[r2SCAN+rVV10] otherwise H-covered Si(001)-2×1 with unrebonded SB steps, reaction AsH2C(CH3)3(g) → AsHC(CH3)3* + H* (dissociative adsorption) at two neighbouring atoms of a step's edge (bare Si and bare Si), 4.73 nm² cell: As-Si distance at the transition state (a bond that the reaction forms) = 2.37 Å, H-Si distance at the transition state (a bond that the reaction forms) = 2.28 Å, As-H distance at the transition state (a bond that the reaction breaks) = 1.57 Å, lower bound on the transition state's imaginary frequency = 50 cm-1
[r2SCAN+rVV10] clean (2×1)-reconstructed Si0.75Ge0.25(001), reaction AsH3(g) → AsH2* + H* (dissociative adsorption) at the two atoms of one dimer (bare Si and bare Si), periodic surface cell, 2.41 nm² (remark: one random arrangement of the alloy): As-Si distance at the transition state (a bond that the reaction forms) = 2.41 Å, H-Si distance at the transition state (a bond that the reaction forms) = 2.15 Å, As-H distance at the transition state (a bond that the reaction breaks) = 1.63 Å, lower bound on the transition state's imaginary frequency = 838 cm-1
[r2SCAN+rVV10] clean, fully strained Si0.25Ge0.75(001)-2×1, lattice-matched in plane to Si (strain −3.0%), reaction AsH3(g) → AsH2* + H* (dissociative adsorption) at the two atoms of one dimer (bare Si and bare Si), periodic surface cell, 2.36 nm² (remark: one random arrangement of the alloy): As-Si distance at the transition state (a bond that the reaction forms) = 2.40 Å, H-Si distance at the transition state (a bond that the reaction forms) = 2.12 Å, As-H distance at the transition state (a bond that the reaction breaks) = 1.64 Å, lower bound on the transition state's imaginary frequency = 839 cm-1
[r2SCAN+rVV10] clean silicon (001) 2×1 surface with one antimony atom just beneath the site, reaction AsH3(g) → AsH2* + H* (dissociative adsorption) at the two atoms of one dimer (bare Si and bare Si), periodic surface cell, 2.36 nm²: As-Si distance at the transition state (a bond that the reaction forms) = 2.40 Å, H-Si distance at the transition state (a bond that the reaction forms) = 2.06 Å, As-H distance at the transition state (a bond that the reaction breaks) = 1.67 Å, lower bound on the transition state's imaginary frequency = 869 cm-1